formula & system & theory & remark & result \\
\hline
amorphous oxide with a metal composition of In:Ga:Zn = 1:3:2 & O atom (bonded to 1 In, 1 Ga and 1 Zn; 3.29 Å from the defect) at interstitial H (charge +1; as a hydroxyl; nearest metals Zn at 2.4 Å, Ga at 2.4 Å, In at 2.7 Å, Zn at 3.1 Å and In at 3.1 Å) & r2SCAN & such values missed their lab check; a learned potential made the glass & quadrupole coupling C_Q of ¹⁷O 5.39 MHz; field-gradient asymmetry η 0.34 \\
amorphous oxide with a metal composition of In:Ga:Zn = 4:2:3 & O atom (bonded to 2 Ga and 1 Zn; 2.84 Å from the defect) at interstitial H (charge +1; as a hydroxyl; nearest metals Zn at 2.4 Å, In at 2.5 Å, Zn at 2.6 Å, In at 2.7 Å and Ga at 3.0 Å) & HSE06 on r2SCAN geometries & such values missed their lab check; a learned potential made the glass & quadrupole coupling C_Q of ¹⁷O 5.54 MHz \\